zinc-blende gallium phosphide, point defect Ta(Ga), neutral charge state, spin moment 2 μB, defect density 1×10²⁰ cm⁻³ by PBEsol (partly with r2SCAN force constants) + T-matrix and Boltzmann transport (remark: the same calculation in r2SCAN missed its lab check; leaves out scattering by the defect's spin or reorientation; from a small supercell, whose images affect the defect strongly) → relative reduction in κph (300 K) 65 %, thermal resistivity increment ΔW (300 K) 20 m K/kW
cubic boron phosphide, point defect Sb(B), charge state +1, 1 unpaired electron, free-carrier scattering neglected, defect concentration 1 × 10²⁰ cm⁻³ by PBEsol (partly with r2SCAN force constants) + T-matrix and Boltzmann transport (remark: the same calculation in r2SCAN missed its lab check on dopants that give free carriers; leaves out scattering by the defect's spin or reorientation; from a small supercell, whose images affect the defect strongly) → relative reduction in κph (300 K) 73 %, thermal resistivity increment ΔW (300 K) 5.4 m K/kW
wurtzite zinc oxide, point defect Na(Zn), charge state -1, free-carrier scattering neglected, defect concentration 1 × 10²⁰ cm⁻³, directionally averaged by PBEsol (partly with r2SCAN force constants) + T-matrix and Boltzmann transport (remark: the same calculation in r2SCAN missed its lab check on dopants that give free carriers; the defect's scattering is probably a little low) → relative reduction in κph (300 K) 17 %, thermal resistivity increment ΔW (300 K) 4.3 m K/kW
C (Fd-3m), K on C's site, charge +1, 2 unpaired electrons, no free-carrier scattering, 1e20 defects/cm³ by HSE06 (partly with r2SCAN force constants) + T-matrix and Boltzmann transport (remark: the same calculation in r2SCAN missed its lab check on dopants that give free carriers; leaves out scattering by the defect's spin or reorientation; from a small supercell, whose images affect the defect strongly; rough, as it relaxed to another structure than r2SCAN's; that move may be an artifact of one k-point) → relative reduction in κph (300 K) 77 %, thermal resistivity increment ΔW (300 K) 1.3 m K/kW
wurtzite aluminum nitride, point defect Zr(Al), charge q = 0, spin moment 1 μB, n_def = 1×10²⁰ cm⁻³, orientationally averaged by r2SCAN + T-matrix and Boltzmann transport (remark: this method missed its lab check; leaves out scattering by the defect's spin or reorientation; the change in the bonds probably reaches beyond the atoms calculated; the force constants are rough) → relative reduction in κph (300 K) 74 %, thermal resistivity increment ΔW (300 K) 8.3 m K/kW
cubic boron arsenide, point defect H(As), q = -1, spin 1/2, with off-center relaxation of H, defects at 1×10²⁶ m⁻³, phonon-electron scattering omitted by HSE06 (partly with r2SCAN force constants) + T-matrix and Boltzmann transport (remark: the same calculation in r2SCAN missed its lab check on dopants that give free carriers; leaves out scattering by the defect's spin or reorientation) → relative reduction in κph (300 K) 93 %, thermal resistivity increment ΔW (300 K) 8.6 m K/kW
silicon-I, point defect Fe(i), neutral charge state, spin moment 2 μB, defect density 1×10²⁰ cm⁻³ by PBEsol (partly with r2SCAN force constants) + T-matrix and Boltzmann transport (remark: the same calculation in r2SCAN missed its lab check; leaves out scattering by the defect's spin or reorientation; from a small supercell, whose images affect the defect strongly) → relative reduction in κph (300 K) 41 %, thermal resistivity increment ΔW (300 K) 5.2 m K/kW
B1 magnesium oxide, point defect Fe(i), charge state +2, 4 unpaired electrons, free-carrier scattering neglected, defect concentration 1 × 10²⁰ cm⁻³ by r2SCAN + T-matrix and Boltzmann transport (remark: this method missed its lab check on dopants that give free carriers; the defect's scattering is probably a little low; leaves out scattering by the defect's spin or reorientation; rough, as an atom is too loosely held to be harmonic) → relative reduction in κph (300 K) 43 %, thermal resistivity increment ΔW (300 K) 14 m K/kW
zinc-blende gallium arsenide (F-43m), point defect Ti(Ga), 1×10²⁰ cm⁻³ of defects in the +1 charge state, neglecting phonon-carrier scattering by PBEsol (partly with r2SCAN force constants) + T-matrix and Boltzmann transport (remark: the same calculation in r2SCAN missed its lab check on dopants that give free carriers; the defect's scattering is probably a little low; from a small supercell, whose images affect the defect strongly) → relative reduction in κph (300 K) 39 %, thermal resistivity increment ΔW (300 K) 18 m K/kW
4H-silicon carbide, point defect Ge(Si), 4H structure, h site of the Si sublattice, 1e20 uncharged defects per cm³, mean over all directions by r2SCAN + T-matrix and Boltzmann transport (remark: this method missed its lab check) → relative reduction in κph (300 K) 48 %, thermal resistivity increment ΔW (300 K) 2.1 m K/kW
sapphire (alumina), point defect H(O), charge state +1, free-carrier scattering neglected, defect concentration 1 × 10²⁰ cm⁻³, directionally averaged by PBEsol (partly with r2SCAN force constants) + T-matrix and Boltzmann transport (remark: the same calculation in r2SCAN missed its lab check on dopants that give free carriers; the defect's scattering is probably a little low) → relative reduction in κph (300 K) 8.6 %, thermal resistivity increment ΔW (300 K) 2.6 m K/kW
bixbyite indium oxide, point defect Al(i), 1×10²⁰ cm⁻³ of defects in the +3 charge state, neglecting phonon-carrier scattering by HSE06 (partly with r2SCAN force constants) + T-matrix and Boltzmann transport (remark: the same calculation in r2SCAN missed its lab check on dopants that give free carriers; the defect's scattering is probably a little low) → relative reduction in κph (300 K) 34 %, thermal resistivity increment ΔW (300 K) 40 m K/kW
beta-Si3N4 (P63/m), Nb on Si's site, charge +1, no free-carrier scattering, 1e20 defects/cm³, averaged over directions by HSE06 (partly with r2SCAN force constants) + T-matrix and Boltzmann transport (remark: the same calculation in r2SCAN missed its lab check on dopants that give free carriers; the defect's scattering is probably a little low; may not be converged in the phonon mesh; this method makes the pure crystal's conductivity far too high; a defect's relative effect may be much too large) → relative reduction in κph (300 K) 63 %
rutile SnO2 (P42/mnm), Ni on Sn's site, neutral, 1e20 defects/cm³, averaged over directions by HSE06 (partly with r2SCAN force constants) + T-matrix and Boltzmann transport (remark: the same calculation in r2SCAN missed its lab check) → relative reduction in κph (300 K) 16 %, thermal resistivity increment ΔW (300 K) 4.1 m K/kW
monoclinic gallium oxide, point defect Ge(Ga), tetrahedrally coordinated Ga site, charge state +1, free-carrier scattering neglected, defect concentration 1 × 10²⁰ cm⁻³, directionally averaged by HSE06 (partly with r2SCAN force constants) + T-matrix and Boltzmann transport (remark: the same calculation in r2SCAN missed its lab check on dopants that give free carriers; the defect's scattering is probably a little low; probably a little high, from the phonon mesh) → relative reduction in κph (300 K) 2.9 %, thermal resistivity increment ΔW (300 K) 1.8 m K/kW
α-gallium nitride, point defect O(i), charge state -2, free-carrier scattering neglected, defect concentration 1 × 10²⁰ cm⁻³, directionally averaged by r2SCAN + T-matrix and Boltzmann transport (remark: this method missed its lab check on dopants that give free carriers; the defect's scattering is probably a little low) → relative reduction in κph (300 K) 60 %, thermal resistivity increment ΔW (300 K) 6.1 m K/kW
ZnInGaO4 (R3m), Sb on In's site, ordered model, charge +2, no free-carrier scattering, 1e20 defects/cm³, averaged over directions by HSE06 (partly with r2SCAN force constants) + T-matrix and Boltzmann transport (remark: the same calculation in r2SCAN missed its lab check on dopants that give free carriers; the defect's scattering is probably a little low; the real, disordered material conducts heat much less well; probably a little high, from the phonon mesh) → relative reduction in κph (300 K) 9.5 %, thermal resistivity increment ΔW (300 K) 4.1 m K/kW
zinc-blende Ge0.5Si0.5, point defect Pt(Ge), ordered structure, neutral charge state, defect concentration 1×10²⁰ cm⁻³ by r2SCAN + T-matrix and Boltzmann transport (remark: this method missed its lab check; rough, as its electronic state depends on the k-points; the real, disordered material conducts heat much less well; rough, as an atom is too loosely held to be harmonic) → relative reduction in κph (300 K) 86 %, thermal resistivity increment ΔW (300 K) 46 m K/kW
B3 aluminum arsenide, point defect F(As), 1E20 defects/cm3 of charge +2, F relaxes away from the ideal site, phonon scattering by carriers not included by PBEsol (partly with r2SCAN force constants) + T-matrix and Boltzmann transport (remark: the same calculation in r2SCAN missed its lab check on dopants that give free carriers; the defect's scattering is probably a little low) → relative reduction in κph (300 K) 70 %, thermal resistivity increment ΔW (300 K) 32 m K/kW
ZB indium phosphide, point defect S(P), 1×10²⁰ cm⁻³ of defects in the +1 charge state, neglecting phonon-carrier scattering by r2SCAN + T-matrix and Boltzmann transport (remark: this method missed its lab check on dopants that give free carriers; the defect's scattering is probably a little low) → relative reduction in κph (300 K) 29 %, thermal resistivity increment ΔW (300 K) 6.3 m K/kW
diamond-cubic germanium (Fd-3m), point defect Se(Ge), neutral, defect concentration 1 × 10²⁰ cm⁻³ by PBEsol (partly with r2SCAN force constants) + T-matrix and Boltzmann transport (remark: the same calculation in r2SCAN missed its lab check; rough, as its electronic state depends on the k-points; the host's gap nearly or wholly closes in this functional; the force constants are rough) → relative reduction in κph (300 K) 35 %, thermal resistivity increment ΔW (300 K) 11 m K/kW
boron nitride (F-43m), point defect Ta(B), 1×10²⁰ cm⁻³ of defects in the +2 charge state, neglecting phonon-carrier scattering by HSE06 (partly with r2SCAN force constants) + T-matrix and Boltzmann transport (remark: the same calculation in r2SCAN missed its lab check on dopants that give free carriers; the defect's scattering is probably a little low; from a small supercell, whose images affect the defect strongly) → relative reduction in κph (300 K) 72 %, thermal resistivity increment ΔW (300 K) 2.8 m K/kW
zinc-blende indium arsenide (F-43m), point defect Sb(In), 1×10²⁰ cm⁻³ of defects in the +2 charge state, neglecting phonon-carrier scattering by HSE06 (partly with r2SCAN force constants) + T-matrix and Boltzmann transport (remark: the same calculation in r2SCAN missed its lab check on dopants that give free carriers; the defect's scattering is probably a little low) → relative reduction in κph (300 K) 19 %, thermal resistivity increment ΔW (300 K) 8.8 m K/kW